compound & space group & theory & ΔE_f [eV per atom] \\
\hline
ZnNi2Co2O5 & R-3m & r2SCAN+U & -1.30 \\
O6SrU2 & Immm, orthorhombic & r2SCAN & -3.51 \\
Cd2FeO4 & C2/c, monoclinic & r2SCAN+U & -1.28 \\
N2RbV & I-42d, tetragonal & r2SCAN & -0.95 \\
cesium tetrafluoroaurate & I4/mcm, tetragonal & r2SCAN & -1.95 \\
K2NaMnH5 & I4/mcm & r2SCAN & -0.17 \\
Br2IOP & P-1, triclinic & rev-vdW-DF2 & -0.67 \\
Br3RaRb & Pnma, orthorhombic & r2SCAN & -2.27 \\
BGdRh2Si & I4mm, tetragonal & PBE & -0.85 \\
BBe4N & I41/amd, tetragonal & r2SCAN & -0.34 \\
FeLiS3Sc & R3c, rhombohedral & r2SCAN+rVV10 & -1.47 \\
sulfur tetrachloride & P-1, triclinic & r2SCAN+D4 & -0.28 \\
Ac2Pt3Si & R-3m, rhombohedral & r2SCAN & -0.94 \\
Br3KLi2 & P-4m2, tetragonal & r2SCAN+rVV10 & -1.79 \\
I2N2NbY & P2/c, monoclinic & r2SCAN+D4 & -1.41 \\
KCuF4 & I4/mcm & r2SCAN & -2.19 \\
GaNi7 & Fm-3m, cubic & PBE & -0.13 \\
ErFNaO4P & C2/m, monoclinic & r2SCAN & -3.24 \\
CdPbRb2 & Cmcm, orthorhombic & r2SCAN & -0.26 \\
PrMg2PdSb & I4/mmm & r2SCAN & -0.85 \\
CaCu2La2O6 & I4mm, tetragonal & r2SCAN & -2.49 \\
Br5CrFK3 & Pm, monoclinic & r2SCAN+U & -1.83 \\
Co6Fe3Si3O16 & C2 & r2SCAN & -1.84 \\
PdPtBe2 & P21 & r2SCAN & -0.57 \\
Cd3CsLiS4 & R3m, rhombohedral & r2SCAN & -1.02 \\
NaPSr & P-62m, hexagonal & r2SCAN & -0.99 \\
Li3SbSe4 & I-42m, tetragonal & HSE06 & -0.87 \\
europium(II) metasilicate & P212121, orthorhombic & PBE & -2.89 \\
KCaSb & P63/mmc & r2SCAN+rVV10 & -0.94 \\
Hg4O2BrF & P-1 & r2SCAN+rVV10 & -0.66 \\
Cl6GdNaRb2 & P4/mnc, tetragonal & r2SCAN+rVV10 & -2.47 \\
KLaO6Tc2 & Pmma, orthorhombic & r2SCAN+rVV10 & -2.38 \\